First-principles data

NiZrGeAs (space group P4/nmm), (100) surface, 7.4 Å film
functional: DFT-PBEsol
work function: 4.45 eV

scandium carbide Sc5C (space group R-3m)
functional: hybrid DFT (HSE06)
remark: doubtful: it includes the strain energy of another functional's geometry
energy of formation: -0.27 eV/atom

Zr2NbAu (space group P4/mmm), (110) surface, 7.3 Å film
functional: HSE03
work function: 4.06 eV

Rb2MoO2S2 (space group C2/c), (001) surface, 4.2 Å film
functional: hybrid DFT (HSE06)
computed band gap: 3.60 eV

Y3Ni2AuIn3 intermetallic (space group P31m), O_i (q = 0) center, 27 atoms/cell
functional: DFT (r2SCAN)
largest shift of a host atom: 0.167 Å

HgZn3SeTe3 (space group Amm2), Va_Zn (q = 0) center (next to 1 Se and 3 Te), 32 atoms/cell
functional: hybrid DFT (HSE06)
computed widest gap near the Fermi level: 1.079 eV
computed gap between filled and empty levels: 0.000 eV

CoPd2 (space group I4/mmm), (001) surface, 11.1 Å film
functional: DFT-PBEsol
surface energy: 1.77 J/m2

Ga6PAs5 (space group P31m), Sn_As center (site 2 of 2), 1 of 15 replaced
functional: hybrid DFT (HSE06)
remark: doubtful: it includes the strain energy of another functional's geometry
substitution energy: 2.22 eV

RuRh2Pt (space group I4/mmm), (100) surface, 7.6 Å film
functional: r2SCAN+SOC
work function: 5.20 eV

calcium scandium palladium germanide Ca2ScPd4Ge3 (space group P-4m2), Ge_Pd (q = 0) center (site 1 of 3), 30-atom cell, chemical potentials of the pure elements
functional: r2SCAN+SOC
remark: doubtful: it includes the strain energy of another functional's geometry
defect formation energy: 1.11 eV

CoCuSn2 intermetallic (space group P-6m2), (11-20) slab, film thickness 8.0 Å
functional: DFT-PBEsol
density of states within about 0.2 eV of the Fermi level: 0.848 states/eV per atom
spin polarisation near the Fermi level: -16.12 %
largest spin moment on one atom: 1.003 μB

Cu4InSn2Bi intermetallic (space group Pmm2)
functional: DFT-PBEsol
volume: 18.8 Å³/atom

SrCo2GeN (space group Cmcm), (100) surface, 3.9 Å film
functional: hybrid DFT (HSE06)
density of states within about 0.2 eV of the Fermi level: 0.331 states/eV per atom

Pt2CuAl intermetallic (space group P4/mmm), Ag_Al center, 1 of 8 replaced
functional: DFT (r2SCAN)
lattice constant a: 3.979 Å
lattice constant c: 3.510 Å
mean distance from the doped site to its 12 nearest neighbours: 2.754 Å
change in volume per atom: 1.031 %

CuBiSF2 (space group Cmcm), (110) slab, film thickness 14.7 Å
functional: DFT (r2SCAN)
surface energy: 0.29 J/m2

Nb5Mo3 intermetallic (space group P4/mmm), (110) slab, film thickness 9.1 Å
functional: r2SCAN+D3(BJ)-ATM
remark: doubtful: it includes the strain energy of another functional's geometry
surface energy: 2.83 J/m2